Calculated properties

Formula	Symmetry	System	Method	Electron conductivity effective mass (HSE06) [mₑ]
InS	No. 160	carriers: electrons	a thermal average over PBEsol's bands (fitted to HSE06's)	0.192
CuAlS2	Pmc21	carriers: electrons	a thermal average over PBEsol's bands (fitted to HSE06's)	0.280
CdI2-type SnSe2	-	-	a thermal average over PBEsol's bands (fitted to HSE06's)	0.347
B2AsP	No. 122	carriers: electrons	a thermal average over PBEsol's bands (fitted to HSE06's)	0.306
Zn2BaP2	No. 164	carriers: electrons	a thermal average over PBEsol's bands (fitted to HSE06's)	0.455
GaS	R3m	carriers: electrons	a thermal average over PBEsol's bands (fitted to HSE06's)	0.446
α-MgH2	-	carriers: electrons	a thermal average over PBEsol's bands (fitted to HSE06's)	0.495
ZnMgGeO4	No. 74	carriers: electrons	a thermal average over PBEsol's bands (fitted to HSE06's)	0.310
AgI	P63mc	-	a thermal average over PBEsol's bands (fitted to HSE06's, with spin-orbit coupling)	0.261
ordered In1.5Ga0.5O3	No. 148	-	a thermal average over PBEsol's bands (fitted to HSE06's)	0.237
GeBr2	No. 11	carriers: electrons	a thermal average over PBEsol's bands (fitted to HSE06's)	0.275
MgB4	No. 62	-	a thermal average over PBEsol's bands (fitted to HSE06's)	0.520
Be2Si2C3	No. 119	carriers: electrons	a thermal average over PBEsol's bands (fitted to HSE06's)	0.308
Th3As4	No. 220	carriers: electrons	a thermal average over PBEsol's bands (fitted to HSE06's, with spin-orbit coupling)	0.325
SnKSb	No. 186	carriers: electrons	a thermal average over PBEsol's bands (fitted to HSE06's, with spin-orbit coupling)	0.255
RhCsTe2	No. 166	carriers: electrons	a thermal average over PBEsol's bands (fitted to HSE06's, with spin-orbit coupling)	0.267
GaO	No. 61	carriers: electrons	a thermal average over PBEsol's bands (fitted to HSE06's)	0.280